First-principles data

When interstitial H near the interface of amorphous Al2O3 on ZnO(11-20) (1.9 Å inside a-Al2O3 from interface 1, coordinated by 1 O (q = +1) or 1 Al (q = -1)) is calculated with HISS (remark: one site in one model; shallow levels aren't counted), the stable charge across the gap of ZnO is 1 e.